{"formula": "B3 Mo1", "sg": "R-3m, No. 166", "case": "+1.6% biaxial strain parallel to (0001)", "xc": "HSE12s", "remark": "without LO-TO splitting", "highest optical phonon frequency at Γ [cm^-1]": 930}
{"formula": "Au1 Mg1 Ti1 Zn1", "sg": "F-43m, No. 216", "xc": "PBEsol+SOC", "remark": "without LO-TO splitting", "highest optical phonon frequency at Γ [cm^-1]": 273}